formula & symmetry & case & method & remark & result \\
\hline
clean (0001) surface of ruthenium & - & band of the symmetric W-F stretch of F bonded to Ru and W (one mode per cell) at the reacting site before the step WF5* → WF4* + F* (earlier: WF6 dissociates at its bond to F), 1.0 nm² per periodic cell & r²SCAN+rVV10 & such values missed their lab check in r2SCAN+rVV10 & harmonic wavenumber 530 cm-1 \\
Si(001)-(2×1):H surface & - & band of the bend of SiH bonded to three Si (2 modes per cell) at the reacting site before the step H* + H* → H2(g) (at neighbouring atoms of two dimers in one row (Si-H and Sn-H)), 2.4 nm² per periodic cell & DFT-PBEsol & - & harmonic wavenumber (intensity-weighted mean) 581 cm-1 \\
α-cristobalite SiO2(101) with 4.9 single silanols per nm² & - & band of the Ta-O stretch of OH bonded to Ta (one mode per cell) at the reacting site after the step Ta-O-H* + HfCl4 → Ta-O-HfCl3* + HCl (earlier: TaCl5 binds at O-H and loses Cl as HCl, then H2O replaces the grafted group's Cl with OH, releasing HCl (four times)), 1.6 nm² cell & r²SCAN+rVV10 & such values missed their lab check in r2SCAN+rVV10; the product may have lower forms; less sure, as it couples to atoms that were held & harmonic wavenumber 760 cm-1 \\
zinc-blende gallium monoarsenide & F-43m, No. 216 & substitutional silicon impurity at the arsenic site next to lithium at an interstitial site, charge 0, C3v symmetry, local vibrational mode: the 2nd highest of 4, shared by the defect's Si and Li, 2-fold degenerate & PBEsol at r²SCAN's lattice & - & harmonic wavenumber (64-site cell, one k-point) 366 cm-1 \\
clean (110) surface of molybdenum & - & band of the rock of CH3 bonded to C (mixed with the wag of CH2 bonded to C and three Mo; C-C stretch of CH3 bonded to C; the higher in wavenumber of 2 such; one mode per cell) at the reacting site before the step Et* + H* → C2H6 (earlier: C2H6 dissociates at a bond to H), 1.1 nm² per periodic cell & rev-vdW-DF2 & such values missed their lab check in r2SCAN+rVV10 & harmonic wavenumber 1017 cm-1 \\
hydroxylated α-Al$_{2}$O$_{3}$(0001) (15.3 bridging OH/nm²) & - & band of the skeletal bend at C bonded to three C and Ru (the higher in wavenumber of 2 such; one mode per cell) at the reacting site after the step Ru(dmbd)(CO)3 → Ru(dmbd)(CO)2* + CO (dmbd = 2,3-dimethylbutadiene), 1.4 nm² per periodic cell & r²SCAN+rVV10 & such values missed their lab check in r2SCAN+rVV10; the product may have lower forms & harmonic wavenumber 618 cm-1 \\
amorphous InGaZnO$_{4}$ slab bearing 6.9 OH per square nanometer of surface & - & band of the O-H stretch of weakly hydrogen-bonded OH bonded to two Zn (one mode per cell) at the reacting site after the step O-H* + TiCl4 → O-TiCl3* + HCl, 1.2 nm² per periodic cell & r²SCAN+rVV10 & such values missed their lab check in r2SCAN+rVV10; one small patch, and a learned potential made the glass; the product may have lower forms & harmonic wavenumber 3782 cm-1; harmonic wavenumber with D in place of H 2753 cm-1 \\
hydroxylated monoclinic HfO$_{2}$(-111) slab carrying 2.3 bridging and 2.3 terminal OH groups per square nanometer & - & band of the torsion of OH bonded to Hf (mixed with the Hf-O stretch of OH bonded to Hf; one mode per cell) at the reacting site before the step O-H* + GaEt3 → O-GaEt2* + C2H6, 1.3 nm² per periodic cell & r²SCAN+rVV10 & such values missed their lab check in r2SCAN+rVV10 & harmonic wavenumber 533 cm-1 \\